## Sc6Zn2O in Fm-3m, on the lattice of Mg2Sc6O
PBEsol results
computed band-gap energy: 0.00 eV

## Hf3PbC in Cmcm
HSE06 results
computed band-gap energy: 0.00 eV

## B2 AlIr in Pm-3m, +2.25% biaxial strain in the (110) plane
M06-SX results
computed band-gap energy: 0.00 eV

## rhombohedral BaTiO3 in R3m, +1% uniaxial strain along [11-20]
PBEsol results
computed band-gap energy: 2.13 eV
observed: unstrained BaTiO3 (tetragonal, P4mm): band gap 3.2 eV